Computed values

We ran WC on a (10$\bar{1}$0)-oriented surface of hcp Al (12.3 Å thin film) (remark: doubtful: it includes the strain energy of another functional's geometry) and found that its surface energy is 0.94 J/m2. As measured, Al (Fm-3m) has a mean surface energy of 0.98 J/m².

When a (11$\bar{2}$0)-oriented surface of rhombohedral Ti$_{2}$Pt$_{2}$GeSi (R3m) (6.2 Å thin film) is calculated with PBEsol, the calculated band gap is 0.00 eV.